Within DFT-PBEsol, Ti2TaNb3 (P-1) is found to have a DOS within ~0.4 eV of E_F of 1.461 states/eV per atom, a Voigt–Reuss–Hill shear modulus of 39.74 GPa, a VRH-averaged elastic modulus E of 110.1 GPa, a Poisson's ratio from the Hill-averaged bulk and shear moduli of 0.386, a v_L (polycrystal) of 4.885 km/s and a S-wave velocity of the polycrystalline material of 2.107 km/s.